Q: What does HSE06 hybrid DFT give for PbTaSe2 in P-6m2?
A: The DOS within ~0.4 eV of E_F is 0.348 states/eV per atom and the Γ-point frequency of the computational cell's topmost phonon branch is 284.0 cm⁻¹.

Q: What does DFT-LDA give for BaRhGa in P4/nmm?
A: The DOS within ~0.2 eV of E_F is 0.387 states/eV per atom.